{"compound": "MgTaVCoIr2Sb3", "space_group": "Cm", "system": "gap: G0W0, wavelength: 365, period: 100, width: 30, height: 150", "method": "Meep, on r²SCAN with the gap of G₀W₀@r²SCAN", "WGP ER (λ = 365 nm) [dB]": 42.8, "wire-grid transmission for the passed polarisation at 365 nm [%]": 62}
{"compound": "hexagonal W2ReC3", "space_group": "P-6m2", "method": "r2SCAN meta-GGA", "calculated density [g cm⁻³]": 15.92, "energy relative to competing phases [meV per atom]": 66, "cohesive energy (E_coh) [eV per atom]": 7.79, "DOS at the Fermi level [per eV per atom]": 0.21}
{"compound": "WRe3Ru2B9", "space_group": "P63mc", "method": "r2SCAN meta-GGA", "shear modulus [GPa]": 238, "Young's modulus [GPa]": 578}
{"compound": "Cs3AgAl4O8", "space_group": "Cmcm", "method": "G₀W₀@r²SCAN (with r²SCAN's spin-orbit coupling added)", "calculated lowest direct G₀W₀ quasiparticle gap including SOC [eV]": 4.54, "calculated offset of the smallest direct gap above the band gap in G0W0 with SOC [eV]": 0.01}
{"compound": "hexagonal Sc2ZrN3", "space_group": "P63/mmc", "method": "r2SCAN meta-GGA", "mean atomic volume [Å3/atom]": 12}
{"compound": "CuAu-I Ga0.5Al0.5As", "method": "r²SCAN+rVV10", "compression modulus [GPa]": 76}
{"compound": "tetragonal CaThNb2O8", "space_group": "I-4", "method": "r2SCAN meta-GGA", "formation energy from the elements [eV per atom]": -3.4}
{"compound": "trigonal Na2CrO2", "space_group": "P-3m1", "system": "wavelength: 633, thickness: 10", "method": "r2SCAN meta-GGA", "smallest eigenvalue of the plasma frequency tensor [eV]": 0.04, "middle principal plasma frequency normalised by the highest": 0.99, "transparency bandwidth above the lowest plasmon energy [eV]": 1.00, "reflectance R at λ = 633 nm [%]": 51, "−ε_1/ε_2 at 633 nm": 0.09, "L* value": 60}
{"compound": "Tb2MgNi6Al7Si2", "space_group": "Cmmm", "method": "r2SCAN meta-GGA", "300 K resistivity of 8-nm-wide square nanowires calculated with the r²SCAN functional [micro-ohm cm]": 13.8}
{"compound": "hexagonal GaB2", "space_group": "P6/mmm", "method": "r2SCAN meta-GGA", "net transport spin polarization along the majority-spin direction [%]": 0.00, "smallest principal plasma frequency [eV]": 10.67, "ħω_p (largest principal component) [eV]": 12.05, "resistivity–mean free path product [10⁻¹⁶ Ω m²]": 7.0, "ρλ along the best axis [10⁻¹⁶ Ω m²]": 5.7, "resistivity × electron MFP, worst axis [10⁻¹⁶ Ω m²]": 8.0}
{"compound": "orthorhombic Cs2TlAs3P4 (010) surface", "space_group": "Cmc21", "method": "r²SCAN+rVV10", "γ_surf [J/m^2]": 0.2}
{"compound": "rhombohedral Al2Ti2GeO9", "space_group": "R-3c", "method": "r2SCAN meta-GGA", "net spin moment [μB/atom]": 0.0}
{"compound": "sulvanite (Cu3VS4)", "method": "r2SCAN meta-GGA", "calculated min. direct gap [eV]": 1.53}
{"compound": "rhombohedral CdGe6Te7", "space_group": "R3", "system": "temperature: 600, carriers: holes, doping: 19", "method": "AMSET, without screening, in r²SCAN with spin-orbit coupling", "AMSET thermopower at 600 K for 10¹⁹ cm⁻³ hole doping [μV/K]": 406}
{"compound": "Fe8Al18Si5", "space_group": "R-3", "method": "DD-r²SCANH", "calculated band-gap energy [eV]": 0.3}
{"compound": "rhombohedral Li3LaTi2Nb2O12", "space_group": "R3", "method": "HSE06 hybrid DFT", "remark": "without LO-TO splitting", "highest phonon wavenumber at q = 0 (without LO–TO splitting) [cm^-1]": 869}